W₂RuIr intermetallic (C2/m) by MS-B86bl → theoretical band gap 0.00 eV
Hf5TiTe6 (P-62m) by r2SCAN+rVV10+SOC → volume 22.8 Å³ per atom
SrZnAsF, (100) thin film, thickness: approx. 8 Å by r2SCAN → electron affinity 2.30 eV
RhZn2Ga (P4/mmm) by r2SCAN+SOC → density of states within about 0.4 eV of the Fermi level 0.375 states/eV per atom
manganese tungsten nitride MnWN₂ (P6₃/mmc), Sb-for-W substitution (Sb_W), on 1 of 8 sublattice sites by PBEsol → density of states within about 0.4 eV of the Fermi level 0.461 states/eV per atom, spin polarisation near the Fermi level -20.74 %, largest spin moment on one atom 2.148 μB
LuZnPO (C2/m) by PBEsol → volume 15.5 Å³ per atom
Ti3Sn (Pm-3m) by MACE-MPA-0 (machine-learned potential) → volume 18.0 Å³ per atom
yttrium lutetium aluminum oxide Y₂LuAlO₆ (R-3), neutral vacancy on the O sublattice (V_O), pure-element reservoirs, 30-atom supercell by r2SCAN → formation energy 7.00 eV
niobium molybdenum oxide Nb₂Mo₂O₁₁ (R-3m) by MACE-MPA-0+D3(BJ) (machine-learned potential) → lowest optical phonon at the zone centre (negative if imaginary) 30.25 cm⁻¹
Nb₄InC₂P (P-6m2), (11-20)-oriented surface, 8.0 Å thick film by TM → theoretical band gap 0.00 eV
UPt (R-3m), (11-20) surface, 4.3 Å film by PBEsol → net magnetic moment 1.16 μB per atom
gallium germanide Ga₆Ge₅ (R-3c), neutral Ga interstitial (Gaᵢ), Ga-rich environment, 44 atoms per supercell by PET-OMAD-S (machine-learned potential) → formation energy 0.81 eV